{"formula": "NbSSe", "sg": "P-6m2, No. 187", "case": "-1.5% uniaxial strain along [0001]", "xc": "DFT (LDA)", "remark": "doubtful", "DOS within ~0.4 eV of EF [states/eV per atom]": 0.700}
{"formula": "CoAlCu2", "sg": "P4mm, No. 99", "xc": "RPBE", "DOS within ~0.2 eV of EF [states/eV per atom]": 0.503, "average Fermi velocity [10⁵ m/s]": 3.632, "spin polarization near the Fermi level [%]": 12.12, "largest on-site spin moment [μ_B]": 0.204}
{"formula": "K2TaNbO6", "sg": "Fm-3m, No. 225", "case": "-2.4% biaxial strain in the (001) plane", "lab value": "unstrained KTa0.5Nb0.5O3 (alloy): band gap 3.6 eV", "xc": "DFT-HSE06", "calculated bandgap energy [eV]": 3.15}
{"formula": "WSeTe", "sg": "P-6m2", "case": "-1% biaxial strain in the (0001) plane", "xc": "rev-vdW-DF2", "ΔE vs. the undeformed cell [meV atom⁻¹]": 2.847, "⟨σ∥⟩ (tension positive) [GPa]": -1.967}